DFT results

We ran transition-state theory on rev-vdW-DF2//r²SCAN+rVV10 (no better than guessing on published processes) on the initial uptake of Mo(CO)6 after the inhibitor 1,3-dimethylimidazol-2-ylidene (100 Pa; a full layer wherever it stays) on clean Mo(110) surface versus an a-SiO2 surface with 4.1 OH groups per nm² (at 10 Pa precursor) (remark: this method missed its lab check on sticking probabilities; first steps on ideal surfaces, not a film's selectivity; one patch of a glass that a learned potential made; the slab has a lower form; this approach missed its lab check on selectivity; uptake on Mo(110) may be too high; uptake on SiO2 may be too high) and found that its log10(R_Mo(110)/R_SiO2) for uptake at 150 °C is -8.9, its log10(R_Mo(110)/R_SiO2) for uptake at 250 °C is -7.9 and its log10(R_Mo(110)/R_SiO2) for uptake at 350 °C is -7.2.